First-principles data

PET-OMat-S (machine-learned potential) run on AlN₂W (P-3m1, #164) finished: K_0 = 309 GPa
PET-MAD-S 1.6 (machine-learned potential) run on AlGaSb₂ (P3m1, #156) finished: K_0 = 50 GPa
BLYP run on tungstic oxide (Pm-3m, #221) finished: K_0 = 225 GPa [experimental value: WO3 (P21/c): bulk modulus 27 GPa]
GGA-PBEsol run on greenockite (cadmium(II) sulfide) finished: K_0 = 61 GPa [experimental value: bulk modulus 64.3 GPa]
SevenNet-l3i5 (machine-learned potential) run on FeCoMn2B4 (Pm) finished: K_0 = 232 GPa
GGA-PBEsol run on palladium metaarsenate (P-31m, #162), on the lattice of NiAs2O6 finished: K_0 = 247 GPa
MACE-MPA-0 (machine-learned potential) run on CoInNi₂Sb (P3m1, #156) finished: K_0 = 118 GPa
GGA-PBEsol run on RuNiSi2 (P21) finished: K_0 = 232 GPa
GGA-PBE run on fcc gold finished: K_0 = 147 GPa [experimental value: bulk modulus 167 GPa (fcc, 298 K)]
PET-OMat-S (machine-learned potential) run on TiNbAl2 (Pmmm) finished: K_0 = 126 GPa
SevenNet-0 (machine-learned potential) run on SbNbSe4 (Cmmm) finished: K_0 = 56 GPa
GGA-PBE run on cubic gallium(III) arsenide finished: K_0 = 57 GPa [experimental value: bulk modulus 74.66 GPa (298 K, isothermal)]
PET-OMat-S (machine-learned potential) run on CsLiO₆Ta₂ (Fm-3m, #225), at 2.5 GPa finished: K_0 = 196 GPa
GGA-PBE run on GaN₂Sc (P4/mmm, #123), on the lattice of ScAlN2 finished: K_0 = 245 GPa
PBE+SOC run on rock-salt TaC (Fm-3m) finished: K_0 = 325 GPa [experimental value: bulk modulus 283 GPa (rock salt, single crystal, from measured single-crystal elastic constants)]
GGA-PBE run on ZrSiO4 (Cmmm) finished: K_0 = 231 GPa [experimental value: ZrSiO4 (zircon, I41/amd): bulk modulus 227 GPa]